DFT results

## low-density a-InGaZnO4 model with ρ = 5.53 g·cm⁻³, O vacancy holding one H (charge 0; as H on metal; the missing O was bonded to 2 In and 1 Zn; nearest metals In at 1.9 Å, In at 2.3 Å, Zn at 2.4 Å, In at 3.2 Å and Zn at 3.3 Å)
LAK on r2SCAN geometries results
remark: not checked against measurements; a learned potential made the glass; this form is never the stable one in HSE06
standard deviation of the full EPR spectrum due to In, Ga and H hyperfine splittings: 496.3 mT
RMS field spread σB of the whole In, Ga and H EPR hyperfine pattern about its center of gravity (largest single-nucleus contribution excluded): 27.1 mT
fractional spin participation ratio in a supercell of approximately 170 atoms: 0.029